When LiRbBr₂ in Cmcm is calculated with HSE06, the calculated band gap is 5.58 eV.

We ran r2SCAN+rVV10 on UO₂Cl in Cmcm and found that its crystal density is 6.64 g/cm³ and its cohesive energy per atom is 6.35 eV atom⁻¹.

We ran r2SCAN on Be₃Rh in P6₃/mmc and found that its net spin moment is 0.00 μB/atom.

We ran r2SCAN+U on Mo₂NiO₆ in P2₁/c and found that its crystal density is 5.90 g/cm³.

When K2ReI6 in P21/c is calculated with PBE, the net spin moment is 0.00 μB/atom.

We ran r2SCAN+U on Mn₃Li₂F₁₂ in Cmm2 and found that its crystal density is 3.46 g/cm³ and its energy above the lowest-energy combination of other phases is 48 meV per atom.

When Pd₂TmSb in Fm3̄m is calculated with PBE, the volume per atom is 19.4 A^3/atom.

When Sr₃Cs₂Ge₂Si₆ in R3̄m is calculated with r2SCAN, the calculated band gap is 1.31 eV.

When KLiS in P4/nmm is calculated with r2SCAN, the enthalpy of formation is -1.43 eV atom⁻¹.

We ran r2SCAN on CoMnCaB₆ in Imm2 and found that its shear modulus G is 153.9 GPa and its Young modulus is 366 GPa.

We ran r2SCAN linear response on Mn₇Pb₂O₉ in Imm2 (transition: Curie) and found that its linear-response Curie–Weiss temperature ΘCW is -1216 K.

We ran r2SCAN on Rb₂O₂ in P6₃/mmc and found that its shear modulus G is 14 GPa and its Young modulus is 36 GPa.

We ran r2SCAN+U on Cr₂TlF₆ in C2 and found that its calculated band gap is 1.33 eV.

We ran r2SCAN on Fe₄YB₈ in Fmmm and found that its net spin moment is 0.00 μB/atom.

We ran r2SCAN on NiAs-type CrTe in P63/mmc and found that its shear modulus G is 20 GPa and its Young modulus is 55 GPa.

We ran r2SCAN on PaNiP in P63/mmc (wavelength: 633, thickness: 10) and found that its lowest principal plasma energy is 0.98 eV, its R at 633 nm is 49 %, its Q_LSP (−ε′/ε″) at 633 nm is 0.00, its CIELAB L* is 77, its color coordinate a* is -3 and its b* value is 5.

When Tl2Ag2TiS4 in I-42m is calculated with HSE06, the calculated min. direct gap is 2.86 eV.

When CsCN in R3m is calculated with r2SCAN+rVV10, the crystal density is 3.62 g/cm³ and the cohesive energy per atom is 4.85 eV atom⁻¹. In experiments on CsCN (cubic, Pm-3m), the density is 3.34 g/cm³ (298 K).

When BiCoSm in F4̄3m is calculated with r2SCAN, the crystal density is 9.67 g/cm³, the energy above the lowest-energy combination of other phases is 398 meV per atom and the DOS at EF is 0.91 per eV per atom.

When TaGaSr₂O₆ in I4/m is calculated with HSE06, the calculated band gap is 5.70 eV.

When InRh₂Pa in I4/mmm is calculated with r2SCAN, the crystal density is 12.19 g/cm³, the cohesive energy per atom is 5.58 eV atom⁻¹ and the DOS at EF is 0.817 per eV per atom.

We ran r2SCAN+rVV10 on PuAsTe in P4/nmm and found that its crystal density is 9.66 g/cm³, its energy above the lowest-energy combination of other phases is 22 meV per atom, its cohesive energy per atom is 4.23 eV atom⁻¹ and its DOS at EF is 0.38 per eV per atom.

When Fe₂Li₅O₇ in C2/c is calculated with r2SCAN+U, the calculated band gap is 0.60 eV.

We ran r2SCAN on MoO(OH) in Pmn21 and found that its crystal density is 5.99 g/cm³, its energy above the lowest-energy combination of other phases is 99 meV per atom and its cohesive energy per atom is 4.89 eV atom⁻¹.